ReSn2NbSe8 in #8 was studied in r²SCAN+rVV10 (remark: doubtful: it includes the strain energy of another functional's geometry), where its mixing energy relative to Nb3ReSe8 and Sn3ReSe8 in the Cm structure equals 88.10 meV/atom.